DFT results

We ran PBEsol on RbNbSe₃ (Cmc2₁) and found that its lowest q = 0 optical phonon frequency ν_opt (minus sign if imaginary) is -27.85 cm-1.
When AgZn₄ (C2/m) is calculated with PET-MAD-S 1.6 (machine-learned potential), the lowest q = 0 optical phonon frequency ν_opt (minus sign if imaginary) is 78.79 cm-1.
We ran r2SCAN on Ga₄NAs₂P (R3m) and found that its lowest q = 0 optical phonon frequency ν_opt (minus sign if imaginary) is 54.49 cm-1.
We ran MACE-MPA-0 (machine-learned potential) on VAl₂F₄ (I4/mmm) and found that its lowest q = 0 optical phonon frequency ν_opt (minus sign if imaginary) is 73.76 cm-1.